Y2IrGe (P21/m), (100) surface by r²SCAN => work function 3.5 eV
LaPd2Ga2 (P4/nmm), (112) surface plane by r²SCAN => work function 3.7 eV
Pd4AuB (C2/m), (31-2) surface by r²SCAN => work function 5.0 eV
SrCaSi3 (Cmcm), (131) surface plane by DFT-LDA => work function 3.7 eV
Ta2VB4 (Immm), (112) surface plane by GGA-PBEsol => work function 4.5 eV
Nb8Zn (I4/mmm), (301) surface plane by r²SCAN => work function 4.5 eV
rocksalt thulium phosphide, (100) surface plane by r²SCAN => work function 4.2 eV
ZrSnTe (P4/nmm), (001) surface plane by r²SCAN => work function 4.7 eV
BaAg6Sn2 (P4/mmm), (103) surface by r2SCAN+rVV10 => work function 4.0 eV
NdIrSi3 (I4mm), (100) surface plane by r²SCAN => work function 4.2 eV
Li4MgHg (P21/m), (001) surface plane by r²SCAN => work function 3.0 eV
CaFePH (P4/nmm), (102) surface by r²SCAN => work function 3.6 eV